Computed values

| compound | case | functional | remark | ¹⁷O isotropic hyperfine coupling constant [MHz] | principal ¹⁷O HFCC (smallest in magnitude) [MHz] | intermediate-magnitude ¹⁷O A-tensor principal component [MHz] | ¹⁷O hyperfine principal value (largest in magnitude) [MHz] |
|---|---|---|---|---|---|---|---|
| Ga2O3 (amorphous) | O atom (neighbours Ga at 1.82 Å (which has 4 O), Ga at 1.83 Å (4 O); H at 2.03 Å; 2.03 Å from the defect) with the most spin in its sphere at interstitial H (charge 0; as H on metal; nearest metals Ga at 1.8 Å, Ga at 2.2 Å, Ga at 2.6 Å, Ga at 2.8 Å and Ga at 3.4 Å) | LAK on r²SCAN geometries | a learned potential made the glass; this form is never the stable one in HSE06 | -59.0 | 2.0 | 3.0 | -183 |
| amorphous Ga-Zn oxide (Ga:Zn = 1:5) | O atom (neighbours Zn at 1.91 Å (which has 4 O), Zn at 1.96 Å (4 O), Zn at 2.01 Å (4 O), Zn at 2.02 Å (4 O); 3.06 Å from the defect) at an O vacancy (charge +1; the missing O was bonded to 4 Zn; nearest metals Zn at 2.0 Å, Zn at 2.0 Å, Zn at 2.1 Å, Zn at 2.2 Å and Zn at 2.8 Å) | LAK on r²SCAN geometries | not checked against measurements; a learned potential made the glass; it may ionize in a larger cell; this form is never the stable one in HSE06 | -51.8 | -45.2 | -45.5 | -64.8 |
| In-Ga-Zn oxide (amorphous, 1:1:4 metal atomic ratio) | O atom (neighbours Zn at 1.93 Å (which has 3 O), Zn at 1.96 Å (4 O), In at 2.08 Å (6 O), Zn at 2.25 Å (5 O); 3.24 Å from the defect) at an O vacancy (charge +1; the missing O was bonded to 4 Zn; nearest metals Zn at 1.9 Å, Zn at 1.9 Å, Zn at 2.7 Å, Zn at 2.7 Å and Zn at 3.4 Å) | HSE06 on r²SCAN geometries | not checked against measurements; a learned potential made the glass; it may ionize in a larger cell; this form is never the stable one in HSE06 | -29.6 | -23.4 | -23.7 | -41.8 |
| amorphous InGaZnO4 quenched at 270 K/ps | O atom (neighbours Ga at 1.89 Å (which has 4 O), Zn at 1.92 Å (4 O), Zn at 2.12 Å (4 O), In at 2.29 Å (4 O); 3.18 Å from the defect) at an O vacancy (charge +1; the missing O was bonded to 2 In and 1 Zn; nearest metals Zn at 1.9 Å, In at 2.2 Å, In at 2.5 Å, Zn at 2.8 Å and Zn at 3.1 Å) | r²SCAN | not checked against measurements; a learned potential made the glass; this form is never the stable one in HSE06 | -84.0 | -72.0 | -72.0 | -109 |
| non-crystalline Ga-Zn oxide of metal composition Ga:Zn = 5:1 | O atom (neighbours Ga at 1.81 Å (which has 3 O), Ga at 1.88 Å (4 O), Ga at 1.97 Å (5 O); 1.94 Å from the defect) at an O vacancy (charge +1; the missing O was bonded to 3 Ga; nearest metals Ga at 1.7 Å, Ga at 1.7 Å, Ga at 1.9 Å, Ga at 3.2 Å and Zn at 3.3 Å) | r²SCAN | not checked against measurements; a learned potential made the glass; this form is never the stable one in HSE06 | -43.6 | -27.1 | -27.5 | -76.1 |
| non-crystalline In-Zn oxide of metal composition In:Zn = 1:1 | O atom (neighbours Zn at 2.04 Å (which has 4 O), In at 2.09 Å (4 O), In at 2.21 Å (6 O), In at 2.26 Å (6 O); 3.61 Å from the defect) at an O vacancy (charge +1; the missing O was bonded to 2 In and 1 Zn; nearest metals In at 2.0 Å, Zn at 2.1 Å, In at 2.2 Å, In at 3.1 Å and In at 3.3 Å) | r²SCAN | not checked against measurements; a learned potential made the glass; it may ionize in a larger cell; this form is never the stable one in HSE06 | -27.4 | -20.2 | -20.3 | -41.6 |
| amorphous In-Ga-Zn oxide (In:Ga:Zn = 1:3:2) | O atom (neighbours Ga at 1.86 Å (which has 4 O), Zn at 1.89 Å (3 O), Ga at 1.99 Å (5 O); 2.43 Å from the defect) at interstitial H (charge 0; as H on metal; nearest metals Zn at 1.7 Å, Zn at 1.9 Å, Zn at 2.7 Å, In at 2.8 Å and Zn at 2.8 Å) | LAK on r²SCAN geometries | a learned potential made the glass; this form is never the stable one in HSE06 | -26.5 | -9.7 | -10.0 | -59.9 |
| In-Ga-Zn oxide (amorphous, 4:2:3 metal atomic ratio) | O atom (neighbours Ga at 1.83 Å (which has 3 O), In at 2.11 Å (6 O), In at 2.14 Å (4 O); 2.7 Å from the defect) at an O vacancy holding one H (charge 0; as H on metal; the missing O was bonded to 1 In, 1 Ga and 2 Zn; nearest metals In at 1.7 Å, In at 2.2 Å, In at 2.3 Å, Zn at 2.9 Å and Ga at 3.4 Å) | HSE06 on r²SCAN geometries | not checked against measurements; a learned potential made the glass; this form is never the stable one in HSE06 | -34.6 | -27.1 | -27.3 | -49.3 |